{"formula": "hydroxylated monoclinic HfO2(-111), with 2.3 terminal OH and 2.3 bridging OH per nm²", "case": "band of the C-C stretch of CH3 bonded to C (mixed with the rock of CH3 bonded to C; skeletal bend at S bonded to C and two Hf; the higher in wavenumber of 2 such; one mode per cell) at the reacting site after the step OH* + EtSH → SEt* + H2O, 1.3 nm² cell", "xc": "PBEsol", "remark": "such values missed their lab check in r2SCAN+rVV10; the product may have lower forms", "harmonic vibrational frequency [cm-1]": 1048}
{"formula": "zinc-blende GaAs", "sg": "F-43m", "case": "(H_i + B_Ga) complex, charge -1, C3v symmetry, local vibrational mode: the 3rd highest of 4, 2-fold degenerate", "xc": "RPBE at r²SCAN's lattice", "harmonic vibrational frequency (64-site supercell, single k-point) [cm-1]": 551}
{"formula": "wurtzite ZnO", "case": "(Zn_i + N_O) complex, charge +1, C1 symmetry, local vibrational mode: the 2nd highest of 3 found about its light atoms", "xc": "PBEsol at r²SCAN's lattice", "remark": "its lab check passed, but had no case like this; may lie within the host's longitudinal optical band", "harmonic frequency [cm-1]": 582}
{"formula": "pristine Ru(0001) slab", "case": "band of the skeletal bend at C bonded to two C and O (mixed with the skeletal bend at CH bonded to two C and Ru; rock of CH3 bonded to C; the highest in wavenumber of 4 such; one mode per cell) at the reacting site after the step Cu(acac)2 → Cu(acac)* + acac*, 1.0 nm² cell", "xc": "r²SCAN+rVV10", "remark": "such values missed their lab check in r2SCAN+rVV10; the product may have lower forms", "harmonic vibrational frequency [cm-1]": 602, "harmonic wavenumber ν̃ of the deuterated analogue (D instead of H) [cm-1]": 539}
{"formula": "Si(100)-(2×1) surface made up of H–Si–Si–NH2 dimers with all NH2 groups on one side of the row", "case": "band of the Si-N stretch of NH bonded to Mo and Si (mixed with the Mo-N stretch of NH bonded to Mo and Si; the lower in wavenumber of 2 such; one mode per cell) at the reacting site after the step N-H* + MoO2Cl2 → N-MoO2Cl* + HCl, 1.2 nm² cell", "xc": "PBEsol", "remark": "the product may have lower forms", "harmonic vibrational frequency [cm-1]": 579}
{"formula": "amorphous InGaZnO4 with 6.9 OH per nm²", "case": "band of the antisymmetric deformation of SiH3 bonded to O (mixed with the bend of OH bonded to Ga and In; the higher in wavenumber of 2 such; one mode per cell) at the reacting site after the step O-H* + SiH3(NiPr2) → O-SiH3* + HNiPr2, 1.2 nm² cell", "xc": "rev-vdW-DF2", "remark": "such values missed their lab check in r2SCAN+rVV10; one small patch, and a learned potential made the glass; the product may have lower forms", "harmonic vibrational frequency [cm-1]": 937}
{"formula": "HfZrO4", "sg": "Pc", "case": "(Y_Zr + C_O) complex, polar orthorhombic phase, Hf and Zr in alternate (001) planes, charge +2, at a 4-fold site of O, C1 symmetry, local vibrational mode: the 2nd highest of 2, an asymmetric O-C-O stretch", "xc": "HSE06 at r²SCAN's lattice", "remark": "its lab check passed, but had no case like this", "harmonic frequency [cm-1]": 1053}
{"formula": "bixbyite Y2O3", "case": "(O_i + Al_Y) complex, charge +2, C1 symmetry, local vibrational mode: the highest of 3", "xc": "RPBE at r²SCAN's lattice", "remark": "its lab check passed, but had no case like this", "harmonic frequency [cm-1]": 842}
{"formula": "α-cristobalite SiO2(101) with 4.9 single silanols per nm²", "case": "loss peak (mostly the O-H stretch of weakly hydrogen-bonded OH bonded to Si) in the infrared difference spectrum (after less before, reacting groups only, field normal to the surface, 20 cm-1 line width) of the step O-MoCl4* + N2H4 → O-MoCl3(NHNH2)* + HCl (earlier: MoCl5 binds at O-H and loses Cl as HCl), 1.6 nm² cell", "xc": "r²SCAN+rVV10", "remark": "such values missed their lab check in r2SCAN+rVV10; the product may have lower forms", "harmonic vibrational frequency [cm-1]": 3677}
{"formula": "pristine Rh(111) slab", "case": "band of the twist of NH2 bonded to two Rh (2 modes per cell) at the reacting site after the step N2H4 → NH2* + NH2* (N2H4 dissociates at its N-N bond), 1.0 nm² cell", "xc": "PBEsol", "remark": "such values missed their lab check in r2SCAN+rVV10; the product may have lower forms", "intensity-weighted average harmonic wavenumber [cm-1]": 643}
{"formula": "pristine Cu(111) slab", "case": "band of the antisymmetric Cu-O stretch of O bonded to three Cu (2 modes per cell) at the reacting site after the step MoO2Cl2 → MoOCl2* + O*, 0.9 nm² cell", "xc": "r²SCAN+rVV10", "remark": "such values missed their lab check in r2SCAN+rVV10; the product may have lower forms", "intensity-weighted average harmonic wavenumber [cm-1]": 440}
{"formula": "zinc-blende InP", "sg": "F-43m", "case": "Be on In's site next to P on In's site, charge -1, Cs symmetry, local vibrational mode: the highest of 13 found about its light atoms", "xc": "PBEsol at r²SCAN's lattice", "remark": "further local modes may be missing; the cell may be too small", "harmonic vibrational frequency (64-site supercell, single k-point) [cm-1]": 475}